Computed values

compound & space group & theory & remark & E_mix (ref. TiO2 and SnO2, both P63/mmc) [meV per atom] \\
\hline
TiSn3O8 & P3m1, no. 156 & PBEsol & doubtful: the cell and its end members may not have kept one structure & -15.65 \\